DFT results

When RuIn3 in P42/mnm (-0.75% biaxial strain in the (110) plane) is calculated with HSE06, the calculated E_gap is 0.52 eV.
We ran HSE12s on C4MnNS5 in C2/c (at 2 GPa) and found that its calculated min. direct gap is 1.778 eV.